We ran PBEsol on ordered Cd$_{0.5}$Hg$_{0.5}$Se$_{0.25}$S$_{0.5}$Te$_{0.25}$ [Pm, monoclinic] and found that its heat of formation is -0.36 eV atom⁻¹. When PdK$_2$ClBr$_3$ [Amm2, orthorhombic] is calculated with SCAN+rVV10, the heat of formation is -1.52 eV atom⁻¹. When TaZrVN3 [P-6] is calculated with BEEF-vdW, the heat of formation is -1.04 eV atom⁻¹. We ran r2SCAN on LiHfPtGa [F-43m] and found that its heat of formation is -0.92 eV atom⁻¹.